First-principles data

Within r2SCAN+rVV10, Ga<sub>2</sub>Se<sub>3</sub> (0001) (R-3m) is found to have a surface energy per unit area of 0.16 J/m². PtCuZn<sub>2</sub> (100) (Pmmn) was studied in the study of adsorption in HSE06+D4 (starting from r2SCAN's structures), where its CO adsorption energy (HSE06+D4) equals -1.289 eV. Ca<sub>11</sub>Cu<sub>4</sub>In<sub>9</sub> (230) (Cmmm) was studied in r2SCAN+rVV10, where its work function Φ equals 3.52 eV. Within r2SCAN meta-GGA, the V<sub>Zn</sub>[0] defect in UPtZn (Pnma) is found to have a change in total supercell magnetisation on introducing a vacancy of 0.07 μB. Sb<sub>7</sub>O<sub>6</sub>F<sub>9</sub> (Aem2) was studied in r2SCAN meta-GGA, where its density equals 4.93 g/cc, its E<sub>hull</sub> (compound itself excluded from the hull) equals 57 meV atom⁻¹ and its cohesive energy E<sub>c</sub> equals 3.90 eV per atom. Within r2SCAN+rVV10, S<sub>8</sub>O (011) (Pca2<sub>1</sub>) is found to have a surface energy per unit area of 0.17 J/m². Within r2SCAN, against HSE06's band edges, the Ga<sub>Ge</sub> defect in olivine-type Mg<sub>2</sub>GeS<sub>4</sub> is found to have a defect acceptor level above the valence band edge of 0.75 eV. Within r2SCAN meta-GGA, CaGd<sub>4</sub>O<sub>7</sub> (P-1) is found to have a heat of formation of -3.60 eV per atom. The (010) facet of CaAlO(BO<sub>3</sub>) (Ccc2) was studied in DD-RSH-CAM, as a correction to r2SCAN+rVV10, where its DD-RSH-CAM ionization potential equals 9.22 eV and its DD-RSH-CAM electron affinity equals -0.05 eV. Within r2SCAN meta-GGA, CaB<sub>2</sub>C<sub>6</sub> (Fmm2) is found to have a density of 2.16 g/cc. Within r2SCAN meta-GGA, SrInAlTe<sub>4</sub> (P4/nbm) is found to have an average volume per atom of 35.8 Å^3/atom. Within r2SCAN meta-GGA, SrPtIn<sub>2</sub> (Cmcm) is found to have a heat of formation of -0.80 eV per atom. Within r2SCAN meta-GGA, tetragonal NdCu4Si2 (P42/mnm) (remark: 4f levels left out) is found to have a calculated band gap E<sub>g</sub> of 0.00 eV. The Sn<sub>Ge</sub> defect in ordered Ge<sub>0.5</sub>Si<sub>0.5</sub>S<sub>2</sub> (I-4) was studied in the study of a defect (r2SCAN, against HSE06's band edges, with one trapped carrier's self-interaction removed), where its ΔE<sub>f</sub> of the defect at midgap under optimal growth conditions for its formation equals 0.22 eV. TaNiGe (210) (Pnma) was studied in RPBE, where its adsorption energy of atomic hydrogen at the GGA-RPBE level equals -0.61 eV, its RPBE E<sub>ad</sub>(CO) equals -1.378 eV and its difference in adsorption energy (H minus CO) calculated with the RPBE functional equals 0.77 eV. Sr<sub>20</sub>LuAu<sub>7</sub>O<sub>32</sub> (I-42m) was studied in r2SCANh, where its heat of formation equals -2.27 eV per atom. O-phase Ti<sub>2</sub>NbAl was studied in r2SCAN meta-GGA, where its density equals 5.34 g/cc, its E<sub>hull</sub> (compound itself excluded from the hull) equals -11 meV atom⁻¹, its cohesive energy E<sub>c</sub> equals 5.15 eV per atom and its total density of states (TDOS) at E<sub>F</sub> equals 0.70 per eV per atom. Within r2SCAN meta-GGA, Rh<sub>2</sub>TaGa (211) (Fm-3m) is found to have a surface energy per unit area of 1.65 J/m². The Ti<sub>Zr</sub> defect in ZrO<sub>2</sub> (Pca2<sub>1</sub>) was studied in r2SCAN, against HSE06's band edges, where its defect donor level below the conduction band edge equals 4.61 eV, its defect acceptor level above the valence band edge equals 4.01 eV, its energy separation between the deepest defect level and the nearest band edge equals 1.48 eV, its defect luminescence band maximum equals 3.12 eV and its classical carrier capture barrier ΔE<sub>b</sub> equals 2.71 eV. Pb<sub>2</sub>WO<sub>5</sub> (20-1) (C2/m) was studied in r2SCAN+rVV10, where its semilocal IP equals 6.70 eV and its electron affinity (semilocal DFT) equals 3.52 eV. Within r2SCAN+rVV10, Lu(SH)S (010) (Cmc2<sub>1</sub>) is found to have a surface energy per unit area of 0.11 J/m². CaPbTi<sub>2</sub>O<sub>6</sub> (Amm2) was studied in r2SCAN meta-GGA, where its net spin moment equals 0.00 Bohr magnetons per atom. Within PET-MAD, by classical dynamics at 300 K, Ni2B (I4/mcm) (temperature: 1600) is found to have a linear thermal expansivity at 300 K by molecular dynamics using a universal machine-learned force field of 13.7 10⁻⁶/K. Within r2SCAN meta-GGA, cheremnykhite (Pb<sub>3</sub>Zn<sub>3</sub>V<sub>2</sub>TeO<sub>14</sub>) is found to have a heat of formation of -1.83 eV per atom.